Simulation summary

compound & functional & remark & energy per atom to add monolayer 1 from the unstrained bulk metal (negative if it wets) [eV] & energy per atom to add monolayer 2 from the unstrained bulk metal [eV] & energy per atom to add monolayer 3 from the unstrained bulk metal [eV] & change in surface energy from the first monolayer, against the bulk metal [J/m²] & binding energy per atom of the first monolayer against free atoms (positive if bound) [eV] & energy per atom to bury the first monolayer under the substrate's top layer [eV] \\
\hline
coherently strained Cu on Al(111) & rev-vdW-DF2 & the same calculation in r2SCAN+rVV10 missed its lab check on wetting & 0.19 & 0.15 & 0.18 & 0.43 & 3.41 & -0.32 \\
coherently strained Mo on Nb(100) & rev-vdW-DF2 & the same calculation in r2SCAN+rVV10 missed its lab check on wetting & 0.41 & 0.07 & 0.14 & 0.60 & 6.35 & -0.55 \\